Q: What does LDA give for Ca2AuO2Br in R-3m?
A: The compression modulus is 72 GPa.

Experiment gives Al4SiO8 (2:1 mullite, Pbam) a refractive index of 1.66 (approximate average index).
Q: What does r²SCAN+D3(BJ)-ATM give for Al4SiO8 in C2/m?
A: The average high-frequency dielectric constant is 2.907 and the static refractive index n(0) averaged over directions is 1.705.